First-principles data

N12-SX predicts that a (101̄1) slab of tin selenide Sn₂Se₃ (space group R3̄c) (thickness t = 5.8 Å) (remark: doubtful: this k-mesh is coarse for a metal) has an EA of 4.33 eV.